r2SCAN on r2SCAN+rVV10 geometries run on hydroxylated wurtzite ZnO(0001), with 5.6 bridging OH per nm², surface O atom (bonded to H and Zn, and to Hf of the adsorbate; donating an H bond to O; 0.5 Å above the adsorbate-free surface's top heavy atom; one of 2 alike) beside intact adsorbed HfCp(NMe2)3, coverage 0.92 per nm² (remark: the slab has an unscreened polarization field; partly dissociated, with a bond stretched by over 18%; a bond of the surface opens) finished: Bader charge of O (ground state) = -1.35 e, Bader charge of O (with the core hole, counting its charge) = -1.03 e
ωB97M-V//ωB97X-D3(BJ) run on gas-phase reaction MoH2Cp2 + SiH(NH2)3 → MoH3Cp + Si(NH2)3(cyclo[CHCHCHCHCH]), second reactant: a molecular model of a hydride on nitride; surface modeled: silicon nitride (remark: not checked against measurements) finished: reaction enthalpy at 298 K = 297.1 kJ/mol, Gibbs energy of reaction at 100 °C and 1 bar = 271.8 kJ/mol, Gibbs energy of reaction at 200 °C and 1 bar = 265.0 kJ/mol, Gibbs energy of reaction at 300 °C and 1 bar = 258.0 kJ/mol, Gibbs energy of reaction at 400 °C and 1 bar = 251.0 kJ/mol
DFT (PBEsol) run on O-vacancy hopping along the (-101) twin boundary in monoclinic HfO2, charge 0 (remark: the same calculation in r2SCAN missed its lab check) finished: migration barrier (along [-10-1]) = 1.48 eV
optB88-vdW//rev-vdW-DF2 run on NH adsorbed on the Ir(100) surface (remark: the same calculation in rev-vdW-DF2 missed its lab check) finished: formation energy (against NH3(g) and H2(g)) = -0.24 eV
LAK on r2SCAN geometries run on amorphous gallium-zinc oxide (2:1 Ga:Zn), O atom (bonded to 2 Ga and 1 Zn; 3.35 Å from the defect) at an O vacancy holding one H (charge -1; as H on metal; the missing O was bonded to 3 Ga; nearest metals Ga at 1.6 Å, Ga at 1.7 Å, Ga at 2.2 Å, Zn at 3.3 Å and Ga at 3.5 Å) (remark: such values missed their lab check; a learned potential made the glass; metals trap two of the electrons) finished: quadrupole coupling C_Q of ¹⁷O = 5.13 MHz
r2SCAN+rVV10 run on β-Si3N4(0001) with 6.0 NH2 and 6.0 NH per nm², reaction Si-N-H* + Ti(NMe2)4 → Si-N-Ti(NMe2)3* + HNMe2 (next cycle's ligand exchange; following N-H* + SiCl4 → N-SiCl3* + HCl and then N-SiCl3* + NH3 → N-SiCl2(NH2)* + HCl and then N-SiCl2(NH2)* + NH3 → N-SiCl(NH2)2* + HCl and then N-SiCl(NH2)2* + NH3 → N-Si(NH2)3* + HCl; the grafted Si is bonded to one NH of the surface), 1.50 nm² cell (remark: charges from the smooth valence density) finished: Bader charge of the reacting H atom at the transition state = 0.48 e, Bader charge of the reacting Ti atom at the transition state = 2.07 e
LAK on r2SCAN geometries run on amorphous indium-zinc oxide (1:2 In:Zn), In atom (bonded to 6 O; 3.70 Å from the defect) at interstitial H (charge +1; as a hydroxyl; nearest metals In at 2.5 Å, In at 2.5 Å, In at 2.6 Å, In at 2.7 Å and In at 3.5 Å) (remark: such values missed their lab check, which had only other elements; a learned potential made the glass; includes a lasting rearrangement of the glass) finished: quadrupole coupling C_Q of ¹¹⁵In = 174 MHz
DFT (PBEsol) run on V diffusion along the Σ7 (21-30)[0001] symmetric tilt grain boundary in hcp Ru (remark: the same calculation in r2SCAN missed its lab check) finished: segregation energy from its most stable site in bulk Ru (negative if bound) = -0.47 eV
RPBE ΔSCF on r2SCAN+rVV10 geometries run on adsorbate-free Cu (111) facet, Cd atom (in CH3Cd; bonded to C, and to 3 Cu of the surface) of reacted CdMe2 (split into CH3Cd (on Cu) and CH3 (on Cu)), coverage 1.14 per nm² (remark: its lab check passed, but had no case like this; its calibration, in a metal, may not carry over; other products may be lower) finished: core-level Cd 3d5/2 binding energy (from the Fermi level, calibrated to one measured line) = 404.71 eV
r2SCAN meta-GGA run on amorphous gallium-zinc oxide (5:1 Ga:Zn), O atom (bonded to 3 Ga; 3.40 Å from the defect) at an O vacancy (charge 0; the missing O was bonded to 3 Ga; nearest metals Ga at 1.6 Å, Ga at 1.7 Å, Ga at 2.3 Å, Ga at 3.2 Å and Ga at 3.3 Å) (remark: not checked against measurements; a learned potential made the glass; includes a lasting rearrangement of the glass; with the core hole its sign may differ) finished: initial-state O 1s binding-energy shift (relative to its element's mean in the defect-free film) = -0.12 eV, initial-state O 1s binding-energy shift (relative to the same atom without the defect) = -0.18 eV
HSE06 on r2SCAN geometries run on In-Ga-Zn oxide (amorphous, 5:1:3 metal atomic ratio), O atom (bonded to 2 In and 2 Zn; 2.68 Å from the defect) at an O vacancy holding one H (charge -1; as H on metal; the missing O was bonded to 1 In, 1 Ga and 1 Zn; nearest metals Zn at 1.5 Å, In at 2.1 Å, Ga at 2.5 Å, Zn at 3.3 Å and Zn at 3.4 Å) (remark: such values missed their lab check; a learned potential made the glass; it may ionize in a larger cell; metals trap two of the electrons, and in HSE06 such forms are almost never as stable as charge +1) finished: quadrupole coupling C_Q of ¹⁷O = 2.79 MHz
rev-vdW-DF2 run on the reaction Sc(N(CH3)2)2* → Sc(CH3NCH2)(N(CH3)2)* + H* on Sc/Si-terminated ScSi(010) (axes c < a < b) (remark: the barrier may be too low, as DFT didn't follow the whole path) finished: C-H distance in the transition state (breaking bond) = 1.59 Å, magnitude of the transition state's imaginary frequency (rigid slab) = 1049 cm-1, net Bader charge on the adsorbate in the transition state = -0.66 e, zero-point correction to the forward barrier = -0.16 eV
r2SCAN+rVV10 with HSE06 band edges run on ordered Mg0.5Zn0.5Se (P-4m2), phosphorus substitutional on zinc (P_{Zn}), an ordered alloy (remark: a charge may not be stable; the host's gap may be too narrow) finished: transition level above valence band (+2/+1) = 0.51 eV, transition level below conduction band (+2/+1) = 2.43 eV, transition level above valence band (-1/-2) = 2.66 eV, transition level below conduction band (-1/-2) = 0.28 eV
PBEsol on rescaled r2SCAN geometries run on added oxygen atom in amorphous Ni60Nb40, in one cell, at the highest saddle of the easiest endless path, with nearby atoms Ni 1.89, Nb 2.02, Nb 2.03, Ni 2.17, Nb 2.29, Nb 2.57 Å away, without zero-point energy (remark: not checked against measurements; an unconverged hop may be higher; for H in metallic glasses such barriers are mostly above the measured ones; a learned potential made the glass) finished: activation energy of permeation (per atom, from triplet O2 gas) = -2.01 eV
DD-r2SCAN run on α-Al2O3, molybdenum substitutional on aluminum (Mo_{Al}), net spin 2 μB at charge +1 and 3 μB at charge 0 finished: mass-weighted displacement ΔQ between the charge states (+1/0) = 0.92 amu^½ Å, largest displacement of an atom between the charge states (+1/0) = 0.08 Å
r2SCAN meta-GGA run on Ga2O3 (C2/m), cleavage on the (010) plane, β-gallia-type structure, axes b < c < a, β = 104°, cut between atomic planes 1.52 Å apart, with Ga and O outermost on both sides finished: density of broken bonds = 17.3 per nm², longitudinal elastic stiffness along the plane's normal = 354 GPa
HSE06-D3(BJ)//r2SCAN+rVV10 with a ωB97M-V cluster correction run on Ge(100)-(2×1) fully covered by OH–Ge–Ge–H dimers, all oriented the same way within the row, etch step (*Ge)2(*GeH)Ge(OH) + HBr(g) → (*Ge)2GeBr(OH) + *GeH2 (HBr breaking the Ge-Ge dimer bond), at the Ge that starts bonded to O at 1.80, Ge at 2.44, Ge at 2.45 and Ge at 2.51 Å, whose 2.51 Å bond breaks, 1.28 nm² cell (remark: r2SCAN+rVV10 missed its lab check on barriers; a higher saddle may lie on the way) finished: transition-state energy (relative to the separated reactants) = 0.97 eV, reverse barrier = 1.84 eV
LDA on r2SCAN+rVV10 geometries run on shorted FeCAP made of (001)-oriented Pca21 Hf0.5Zr0.5O2 and (111)-oriented, tantalum-terminated TaN electrodes, 8 cation planes thick, ordered alloy, rock-salt TaN strained to fit the film, abrupt single-domain model, polarization counted from cubic fluorite, with 1/2 H added for each outermost cation at its top interface, polarized toward the top interface (remark: not checked against measurements; an electrode reconstructed; an electrode reconstructed in the reference capacitor) finished: shift of the top interface's electron barrier from the stoichiometric interface's = -0.72 eV
ωB97M-V/SMD//B3LYP-D4 with no outer waters run on aqueous conversion of [Mn(C2H5O7P2)(OH)(H2O)3]⁻ (octahedral, quintet, ligand bound by 2 phosphoryl O, protonated at alcohol O and phosphoryl O) to [Mn(C2H6O7P2)(OH)2(H2O)2]⁻ (octahedral, quintet, ligand bound by 2 phosphoryl O, protonated at alcohol O and phosphoryl O ×2), balanced by liquid water; ligand, in any protonation state: 1-hydroxyethane-1,1-diphosphonate (remark: not checked against measurements) finished: standard Gibbs energy change at 25 °C = -1.1 kJ/mol
HSE06 hybrid DFT run on zinc-blende GaAs (F-43m), interstitial Rh, net spin 2 μB at charge +1 and 1 μB at charge 0 (remark: such values missed their lab check) finished: emission width at 0 K (electron capture at charge +1) = 0.08 eV, emission width at 0 K (hole capture at charge 0) = 0.13 eV
ωB97M-V//r2SCAN+rVV10 run on defective α-AlF3(01-12) surface with one AlF3 added as an ad-unit, ligand transfer F* + Al(CH3)3 → CH3* + AlF(CH3)2, which hands CH3 to the added Al atom (originally bonded to 5 F; already with 2 CH3 in place of as many F), 1.92 nm² cell (remark: not checked against measurements; other bonds change too) finished: reaction energy (from the separated reactants to the adsorbed products, before desorption) = -1.11 eV
DFT-LDA run on cubic zinc-blende ZnO with 4.17% of the cations substituted by Na and 4.17% by B, stress-free, one quasi-random Zn44Na2B2O48 cell (remark: not checked against measurements) finished: energy relative to the wurtzite phase = 19.2 meV per formula unit
rev-vdW-DF2 run on a single Ga adatom on 4H-SiC(0001), with one H on each top Si atom (remark: the same calculation in r2SCAN+rVV10 missed its lab check on metal adatoms) finished: adsorption energy from the free atom (negative if bound) = -0.404 eV
r2SCAN meta-GGA run on In-Ga-Zn oxide (amorphous, 1:4:1 metal atomic ratio), O atom (bonded to 3 Ga; 3.67 Å from the defect) at interstitial H (charge +1; as a hydroxyl; nearest metals Ga at 2.3 Å, Ga at 2.4 Å, Ga at 2.7 Å, Ga at 3.0 Å and Ga at 3.0 Å) (remark: not checked against measurements; a learned potential made the glass; without the cell's charged background, about 0.2 eV higher per unit of positive charge; with the core hole its sign may differ) finished: initial-state O 1s binding-energy shift (relative to its element's mean in the defect-free film) = -0.05 eV, initial-state O 1s binding-energy shift (relative to the same atom without the defect) = 0.16 eV
DFT (PBEsol) run on P-on-Mo substitution at the tetragonal-MoSi2(110)/3C-SiC(111) coincidence interface, Si-terminated on the SiC side, one solute atom per 0.71 nm², matched at 4:9 surface cells, rotated by 0.1°, SiC strained by -2% and -2.3% (remark: the same calculation in r2SCAN missed its lab check; an idealized interface, with no sites tried inside the SiC; includes a transfer of charge that parted faces wouldn't have) finished: Rice-Wang change in the work of separation per solute atom (negative if embrittling) (solute on the SiC fracture surface) = -3.33 eV
DFT-LDA run on cell of 16 SrO formula units in the NaCl structure with 4 Ba substituting for Sr, one quasi-random cell, stress-free, space group P1, pseudocubic axes a ≤ b ≤ c, single domain at 0 K and fixed strain (remark: the same calculation in r2SCAN+rVV10 missed its lab check) finished: mean static permittivity = 29.7, static permittivity along a = 32.3, static permittivity along b = 28.8, static permittivity along c = 28.1
DFT (PBEsol) run on Ti diffusion along the Σ3 (111)[1-10] symmetric tilt grain boundary in bcc W (remark: the same calculation in r2SCAN missed its lab check) finished: migration barrier of the pair of substitutional Ti and a vacancy on W sites (along [1-10]) = 1.72 eV, migration barrier of the pair of substitutional Ti and a vacancy on W sites (along [11-2]) = 1.72 eV, migration barrier of the Ti interstitial or interstitialcy (along [1-10]) = 1.71 eV, migration barrier of the Ti interstitial or interstitialcy (along [11-2]) = 1.71 eV
r2SCAN+rVV10//rev-vdW-DF2 run on Cu(hfac)2 adsorbed on Al/Cu-terminated η2-CuAl(001) (axes b < c < a), hfac: hexafluoroacetylacetonate (remark: the same calculation in rev-vdW-DF2 missed its lab check) finished: adsorption energy (negative if bound) = -5.44 eV, formation energy (against Cu(s), H2O(g), CH4(g), HF(g) and H2(g)) = 16.47 eV
r2SCAN meta-GGA run on amorphous indium-zinc oxide (1:3 In:Zn), Zn atom (bonded to 5 O; to 4 O without the defect; 3.96 Å from the defect) at an O vacancy holding two H (charge +2; as one H on metal and a hydroxyl; the missing O was bonded to 1 In and 3 Zn; nearest metals In at 1.9 Å, Zn at 2.2 Å, Zn at 2.2 Å, Zn at 2.3 Å and In at 3.3 Å) (remark: not checked against measurements; a learned potential made the glass; without the cell's charged background, about 0.2 eV higher per unit of positive charge; with the core hole its sign may differ) finished: initial-state Zn 1s binding-energy shift (relative to its element's mean in the defect-free film) = -0.28 eV, initial-state Zn 1s binding-energy shift (relative to the same atom without the defect) = -0.11 eV
HSE06 hybrid DFT run on V_O near the SiO2/relaxed Si0.75Ge0.25(001) interface, 0.0 Å into the amorphous SiO2 from interface 1, at a site bonded to 2 Si (remark: one site in one model; shallow levels aren't counted) finished: stable charge across the gap of Si0.75Ge0.25 = 0.00 e
ωB97M-V/C-PCM//B3LYP-D4 run on Ge–Ge bond rupture on NH2O⁻ attack in aqueous medium (germanium represented by the cluster GeH2(OH)–GeH3), 3 further explicit waters, etchant at 1 mol/L, associative path (remark: this method missed its lab check; ωB97M-V's barriers for Ge and SiGe are far above those from measured etch rates) finished: Gibbs energy barrier at 25 °C (largest rise from the reactants or any minimum reached first) = 63.8 kJ/mol, log10 of the Eyring rate per bond in s⁻¹ (25 °C, 1 mol/L of etchant) = 1.6
HSE06 ΔSCF run on Al2O3/Si(001) interface, O atom (bonded to 3 Al at 1.83 to 1.85 Å; 2.3 Å from the defect's centre; 2.7 Å into the amorphous Al2O3 from the interface) at an O vacancy (charge 0; 2.8 Å into the amorphous Al2O3 from the interface) in a stack (remark: atoms' shifts narrowly missed their lab check; one small model of the interface) finished: core-level O 1s binding-energy shift (relative to the same atom without the defect) = 0.22 eV